a-SiO₂ (4.1 OH/nm²), reaction O-[C3H9Si]* + Hf(NEtMe)4 → O-Hf(NEtMe)3* + [C3H9Si]NEtMe (Hf(NEtMe)4 = tetrakis(ethylmethylamido)hafnium) at a full inhibitor layer of (dimethylamino)trimethylsilane (bound by SiMe3(NMe2) + H* → SiC3H9* + C2H7N; 2.8 per nm²), less one molecule per cell,, surface cell area 1.45 nm², p = 10 Pa | transition-state theory on r²SCAN+rVV10 (remark: not checked against measurements; one patch of a glass that a learned potential made; other bonds change too; the slab has a lower form; with estimated vibrations) | log10 of the net rate per site in s⁻¹ at 150 °C, for this reaction in the absence of competing ones -25.9 | log10 of the net rate per site in s⁻¹ at 250 °C, for this reaction in the absence of competing ones -22.5 | log10 of the net rate per site in s⁻¹ at 350 °C, for this reaction in the absence of competing ones -20.2
amorphous Si₃N₄ surface with 4.3 NH₂ nm⁻² and 4.3 NH nm⁻², reaction [CHO2]* + Ru(EtCp)2 → EtCp* + [CHO2]Ru(EtCp) (Ru(EtCp)2 = bis(ethylcyclopentadienyl)ruthenium) at a full inhibitor layer of HCOOH (bound by HCOOH + NH2* → CHO2* + NH3; 4.3 per nm²), less one molecule per cell,, surface cell area 1.16 nm², p = 10 Pa | transition-state theory on ωB97M-V//r²SCAN+rVV10 (remark: not checked against measurements; a higher saddle may lie on the way; crowded by its periodic images; from a constrained structure, not a true saddle; its edge-sharing tetrahedra may be unusually reactive; one patch of a glass that a learned potential made; the slab has a lower form; with estimated vibrations) | log10 of the net rate per site in s⁻¹ at 150 °C, for this reaction in the absence of competing ones -40.9 | log10 of the net rate per site in s⁻¹ at 250 °C, for this reaction in the absence of competing ones -33.4 | log10 of the net rate per site in s⁻¹ at 350 °C, for this reaction in the absence of competing ones -28.2